Computed values

Calculations on [Al(OH)2(H2O)3]⁺(aq) = [Al(OH)3(H2O)2](aq) + H⁺(aq) with ωB97M-V/C-PCM//B3LYP-D4 with no outer waters and a literature proton hydration energy (remark: the same calculation in ωB97M-V/SMD missed its lab check) yield an acid ionization constant (pK_a) at 25 °C of -1.6. With r2SCAN, we obtain for polar orthorhombic (Pca21) HfO2 with Sc on 12.5% of the cation sites and Ta on 12.5% of the cation sites (stress-free, one quasi-random Hf24Sc4Ta4O64 cell, uniform polarization reversal with the polar and spacer layers swapping roles) (remark: the same calculation in r2SCAN+rVV10 missed its lab check; real films switch at far lower fields) an ideal coercive field from the steepest point of the switching energy profile, forward of 22.5 MV/cm and an intrinsic coercive field for backward switching, from the steepest slope of the energy path of 19.4 MV/cm. With r2SCAN, we obtain for an In atom (with a share of the trapped electrons; neighbours O at 2.07, 2.16 and 2.28 Å; nearest metal In at 3.08 Å; 2.8 Å from the defect) at an O vacancy holding one H (charge -1; as H on metal; the missing O was bonded to 3 In and 1 Zn; nearest metals Zn at 1.8 Å, In at 2.2 Å, In at 2.7 Å, In at 2.8 Å and In at 3.4 Å) in amorphous In-Ga-Zn-O (In:Ga:Zn = 2:1:1) (remark: such values missed their lab check, which had only other elements; a learned potential made the glass; it may ionize in a larger cell; metals trap two of the electrons, and in HSE06 such forms are almost never as stable as charge +1) a quadrupole coupling constant C_Q of ¹¹⁵In of 293 MHz and an asymmetry parameter of the nuclear quadrupole interaction of 0.64. Calculations on the gas-phase reaction SiCl3(O2CH) → SiHCl3 + CO2 with PBE0-D3(BJ) (remark: not checked against measurements) yield an enthalpy of activation at 298 K (one step) of 221.0 kJ mol⁻¹ and a single-step entropy of the transition state relative to the reactants at 298 K and 1 bar of -8 J/(mol K). Calculations on an O atom (bonded to 3 In and 1 Zn; 3.27 Å from the defect) at interstitial H (charge -1; as a hydroxyl; nearest metals In at 2.6 Å, Zn at 2.6 Å, In at 2.6 Å, Zn at 2.7 Å and In at 2.9 Å) in amorphous indium zinc oxide with an atomic In:Zn ratio of 1:1 with r2SCAN (remark: not checked against measurements; a learned potential made the glass; it may ionize in a larger cell; metals trap two of the electrons, and in HSE06 such forms are almost never as stable as charge +1; without the cell's charged background, about 0.2 eV higher per unit of positive charge; with the core hole its sign may differ) yield an initial-state O 1s core-level shift (CLS) from the mean O binding energy in the defect-free film of 0.24 eV and an initial-state contribution to the O 1s binding energy shift, referenced to the same atom with no defect present of 0.11 eV. With harmonic transition-state theory on optB88-vdW//rev-vdW-DF2, we obtain for AlClI3* → AlClI2* + I* on the Al-terminated Al3Ti(110) surface (remark: the same calculation in rev-vdW-DF2 missed its lab check on barriers; further bonds break past the saddle) a log10 of the reverse rate coefficient in s⁻¹ per surface site at 300 °C, for unit coverages of the reacting species of 5.9. With r2SCAN with spin–orbit coupling + Boltzmann transport with a constant relaxation time, we obtain for tetragonal Y2BiO2 in I4/mmm (r2SCAN-relaxed structure) (remark: the same calculation in r2SCAN missed its lab check on Hall coefficients for a constant mean free path; may not be converged; so anisotropic that a polycrystal's value can lie far from the mean; numerically unsure, as it hardly conducts in one direction) an ordinary Hall coefficient R_0 at 295 K in a weak field parallel to a (negative for electron-like carriers) of 7.12 ×10⁻¹⁰ m³/C, an ordinary weak-field Hall coefficient at 295 K with the field along the c axis (negative for electron-like carriers) of -1.50 ×10⁻¹⁰ m³/C and a direction-averaged ordinary low-field Hall coefficient R_H at 295 K (negative for electrons) of 4.25 ×10⁻¹⁰ m³/C. With B2GP-PLYP-D3(BJ)//ωB97X-D3(BJ), we obtain for the gas-phase reaction e + BCl2(AsH3) → AsH3⁺ + BCl2 + 2e (remark: not checked against measurements) a thermochemical threshold E_th(0 K) of 10.08 eV.